Calculated properties

At the DFT-r2SCAN level, Ti4MnIn3 (space group P4/mmm) shows a mean Bader basin volume (Ti) of 12.8 Å³, a mean Bader basin volume (Mn) of 17.4 Å³ and a mean Bader basin volume (In) of 24.1 Å³.
At the r2SCAN+rVV10 level, KHf2Te4 (space group #12) shows a wavelength (dip in reflectance) of 470 nm and a reflectance (dip in reflectance) of 17 %.
According to GW (G0W0@r2SCAN), Mg2CdSe3 (space group Cc) has a computed band gap of 3.55 eV.
According to DFT-r2SCAN, Cu2MnSiS4 (space group #31) has a band centre from the valence band top (filled shells, S 3p) of -4.21 eV.
According to DFT-r2SCAN, Ti4Ir2Pd3 (space group C2/m) has a net spin moment (with spin-orbit coupling) of 1.45 μB per formula unit.
According to r2SCAN+rVV10, C12H20N4O12P4 (space group P-1) has a mean Bader charge (C) of 0.22 e, a mean Bader charge (H) of 0.29 e, a mean Bader charge (P) of 3.85 e, a mean Bader charge (O) of -1.56 e and a mean Bader charge (N) of -1.28 e.
At the DFT-r2SCAN level, Na2Al(CO3)(PO4) (space group P21/m) shows an electron mass (at 9° from the normal to the bc plane) of 0.53 m_e, an electron mass (at 9° from c) of 0.60 m_e and an electron mass (along b) of 0.65 m_e.
At the DFT-r2SCAN level, Ti6AuAl5 (space group #10) shows a sizes of spin moments (with spin-orbit coupling, Ti) of 0.71 μB.
According to DFT-r2SCAN, Ba2CoRuO6 (space group #12) has a Neel temperature of 322 K, a mean field temperature of 482 K, a Curie Weiss temperature of 38 K, a magnon bandwidth of 132 meV, a fastest magnon speed of 23 km/s and a slowest magnon speed of 18 km/s.
At the DFT-r2SCAN level, fergusonite LuTaO4 (space group #15) shows a quadrupole coupling size (Ta) of 2049 MHz and a highest NQR line (Ta) of 436 MHz.
According to r2SCAN+rVV10, FrTlH (space group #166) has an interband ε2 (0.5 eV) of 14, an interband ε2 (0.75 eV) of 18, an interband ε2 (1 eV) of 15, an interband ε2 (1.25 eV) of 13, an interband ε2 (1.5 eV) of 10 and an interband ε2 (2 eV) of 6.9.
At the DFT-r2SCAN level, ZnO (space group #156) shows an energy above hull of 0.0 meV/atom, a cohesive energy of 3.79 eV/atom and a density of 5.72 g/cm³. As measured, ZnO (P63mc) has a cohesive energy of 728.18 kJ/mol (enthalpy of atomisation at 298.15 K). As measured, ZnO (wurtzite, P63mc) has a density of 5.7 g/cm³ (300 K).
According to r2SCAN+rVV10, C15H17CuN5O (space group P21) has an electrons per atom (filled shells, Cu 3d) of 9.3, a band centre from the valence band top (filled shells, Cu 3d) of -2.51 eV, an electrons per atom (filled shells, C 2p) of 2.8, a band centre from the valence band top (filled shells, C 2p) of -5.90 eV, an electrons per atom (filled shells, O 2p) of 4.7 and a band centre from the valence band top (filled shells, O 2p) of -4.43 eV.
At the DFT-r2SCAN level, Ca6Zn2N (space group #225) shows a mean interband ε2 from 800 to 2500 nm of 13.
At the r2SCAN+rVV10 level, CoH4C6O3 (space group P-1) shows a formation energy of -0.32 eV per atom.
At the DFT-r2SCAN level, BaLaON (space group #160) shows a nearest neighbours (La–N) of 2.50 Å, a nearest neighbours (La–O) of 2.71 Å and a nearest neighbours (Ba–O) of 2.73 Å.
According to r2SCAN+rVV10 shifted to the HSE06 gap, C2H7N7O (space group #14) has a refractive index at long wavelengths of 1.69, an electronic permittivity of 2.84, a refractive index at 589 nm of 1.71, a birefringence at long wavelengths of 0.273, a birefringence at 589 nm of 0.291 and a Abbe number of 42.
At the DFT-r2SCAN level, CuMnAsS4 (space group #74) (remark: metallic, and in good metals electrons carry most of the heat) shows a bulk over shear modulus of 2.22, a longitudinal sound speed of 5.53 km/s, a transverse sound speed of 2.94 km/s, a mean sound speed of 3.28 km/s, a Debye temperature of 372 K and a minimum lattice thermal conductivity of 0.92 W/(m K).
At the DFT-r2SCAN level, BaZn6Si2 (space group #123) shows a volume of 18.0 Å³ per atom.
At the r2SCAN+rVV10 level, Ag2PbCuBr6 (space group #1) shows a volume of 27.5 Å³ per atom.
At the DFT-r2SCAN level, AgGa2Al6 (space group #15) shows a reflectance (450 nm) of 84 %, a reflectance (550 nm) of 84 %, a reflectance (633 nm) of 84 % and a reflectance (650 nm) of 84 %.
According to DFT-r2SCAN, Zr2NiN (space group Cmcm) has a mean Bader basin volume (Zr) of 14.0 Å³, a mean Bader basin volume (Ni) of 17.5 Å³ and a mean Bader basin volume (N) of 12.4 Å³.
At the r2SCAN+U level, Ba3Mn2TiO9 (space group P63/mmc) shows a distance to the next valence band of its spin of 0.00 eV.
According to DFT-r2SCAN, MgCu6In (space group #38) has a resistivity times mean free path along worst axis of 11.7 ×10⁻¹⁶ Ω m².
At the DFT-r2SCAN level, Sr2NiRh3 (space group #166) shows a mean Bader basin volume (Sr) of 16.5 Å³, a mean Bader basin volume (Ni) of 15.6 Å³ and a mean Bader basin volume (Rh) of 20.6 Å³.
At the DFT-r2SCAN level, Li2UZr2Se6 (space group #12) shows a states at the Fermi level of 0.33 per eV per atom.
At the DFT-r2SCAN level, Sc11Ag4Zn9 (space group #65) shows a nearest neighbours (Ag–Zn) of 2.65 Å, a nearest neighbours (Sc–Ag) of 2.84 Å and a nearest neighbours (Sc–Zn) of 2.88 Å.
According to DFT-r2SCAN, Rh2NiSb (space group Pmmn) has an electrons per atom (filled shells, Rh 4d) of 8.5, a band centre from the Fermi level (filled shells, Rh 4d) of -2.83 eV, an electrons per atom (filled shells, Ni 3d) of 8.8, a band centre from the Fermi level (filled shells, Ni 3d) of -1.77 eV, an electrons per atom (filled shells, Sb 5s) of 1.5 and a band centre from the Fermi level (filled shells, Sb 5s) of -11.11 eV.
According to r2SCAN shifted to the HSE06 gap, Ag3NbO4 (space group Pmn21) has a refractive index at long wavelengths of 2.11, an electronic permittivity of 4.44, a refractive index at 589 nm of 2.18, a birefringence at long wavelengths of 0.028, a birefringence at 589 nm of 0.030 and an onset of direct absorption at 1 per μm of 3.36 eV.
At the r2SCAN+rVV10 level, Rb3Sr2PaS6 (space group #12) shows a mean Bader charge (Rb) of 0.80 e, a mean Bader charge (Sr) of 1.53 e, a mean Bader charge (Pa) of 2.38 e and a mean Bader charge (S) of -1.31 e.
At the r2SCAN+rVV10 level, Fr2NaGdBr6 (space group #225) shows a sizes of spin moments (with spin-orbit coupling, Gd) of 6.94 μB and a net spin moment (with spin-orbit coupling) of 6.97 μB per formula unit.
At the DFT-r2SCAN level, SrPdSi (space group P213) (remark: metallic, and in good metals electrons carry most of the heat) shows an electronic thermal conductivity by Wiedemann Franz at 300 K of 25 W/(m K), a bulk over shear modulus of 2.99, a longitudinal sound speed of 4.51 km/s, a transverse sound speed of 2.17 km/s, a mean sound speed of 2.44 km/s, a Debye temperature of 255 K and a minimum lattice thermal conductivity of 0.61 W/(m K).